DFT results

U4Si3 [C2/m]
functional: PBE
calculated density: 13.41 g/cc
energy above the lowest-energy combination of other phases: 16 meV/atom
cohesive energy (E_coh): 5.85 eV atom⁻¹
N(E_F): 1.47 per eV per atom

tetragonal CsMo2I2Br5 [I-42d]
functional: r2SCAN+U+rVV10
calculated density: 4.92 g/cc
energy above the lowest-energy combination of other phases: 79 meV/atom

monoclinic Cs3Sc2Sb3 [C2/m]
functional: r2SCAN
calculated density: 4.21 g/cc
cohesive energy (E_coh): 3.03 eV atom⁻¹

tetragonal RhNbO4 [P-421m]
functional: r2SCAN
calculated density: 6.44 g/cc
energy above the lowest-energy combination of other phases: -25 meV/atom
cohesive energy (E_coh): 5.95 eV atom⁻¹

andradite (Ca3Fe2Si3O12)
functional: r2SCAN
calculated density: 3.85 g/cc
energy above the lowest-energy combination of other phases: -5 meV/atom
cohesive energy (E_coh): 6.05 eV atom⁻¹
experimental value: density = 3.85 g/cm³ (garnet, demantoid)

hexagonal CuReN2 [P-6m2]
functional: r2SCAN
calculated density: 10.79 g/cc
energy above the lowest-energy combination of other phases: -127 meV/atom
cohesive energy (E_coh): 5.37 eV atom⁻¹

cubic YbCoH3 [Pm-3m]
functional: r2SCAN
calculated density: 9.05 g/cc
cohesive energy (E_coh): 3.28 eV atom⁻¹

trigonal AuIn2 [P-3m1]
functional: PBE
calculated density: 8.55 g/cc
energy above the lowest-energy combination of other phases: 83 meV/atom
cohesive energy (E_coh): 2.72 eV atom⁻¹
N(E_F): 0.40 per eV per atom
experimental value: AuIn2 (Fm-3m): density = 10.3 g/cm³

tetragonal SrFe2Se4 [I4/m]
functional: r2SCAN
calculated density: 4.77 g/cc
cohesive energy (E_coh): 3.96 eV atom⁻¹

orthorhombic NiIn2Sn [Cmcm]
functional: r2SCAN
calculated density: 7.89 g/cc
energy above the lowest-energy combination of other phases: 69 meV/atom
cohesive energy (E_coh): 3.26 eV atom⁻¹
N(E_F): 0.42 per eV per atom

CoBO3 [P6322], no spin
functional: r2SCAN+U
calculated density: 4.90 g/cc

rhombohedral NaSr2GdTe4 [R-3m]
functional: r2SCAN
calculated density: 5.02 g/cc
energy above the lowest-energy combination of other phases: 132 meV/atom
cohesive energy (E_coh): 3.89 eV atom⁻¹

hexagonal URhSn [P-62m]
functional: r2SCAN
calculated density: 11.90 g/cc
energy above the lowest-energy combination of other phases: -91 meV/atom
cohesive energy (E_coh): 5.37 eV atom⁻¹
N(E_F): 0.83 per eV per atom

hexagonal LiBa3Ru [P63/mmc]
functional: r2SCAN+rVV10
calculated density: 4.35 g/cc
energy above the lowest-energy combination of other phases: 168 meV/atom
cohesive energy (E_coh): 2.83 eV atom⁻¹

orthorhombic Cs2GaTeI3 [Amm2]
functional: r2SCAN+rVV10
calculated density: 4.61 g/cc
energy above the lowest-energy combination of other phases: 96 meV/atom
cohesive energy (E_coh): 2.79 eV atom⁻¹

monoclinic NaNi2AlO6 [C2/c]
functional: r2SCAN+rVV10
calculated density: 3.90 g/cc
energy above the lowest-energy combination of other phases: 38 meV/atom
cohesive energy (E_coh): 4.91 eV atom⁻¹